Computed values

ZrReS4, Bi substituting for Re in a sheet, 1 in 6 by DFT (r2SCAN) => lattice constant a 6.985 Å, lattice constant b 12.14 Å, height between the outermost atoms 3.415 Å, mean distance from the doped site to its 7 nearest neighbours 2.848 Å, change in area per atom 4.668 %
TiW2AgAl5 in Fmm2 by DFT (PBEsol) => lattice constant a 4.633 Å, lattice constant b 13.48 Å, lattice constant c 8.869 Å, density 7.891 g/cm³, mean distance to the nearest neighbour 2.624 Å, shortest distance between two atoms 2.606 Å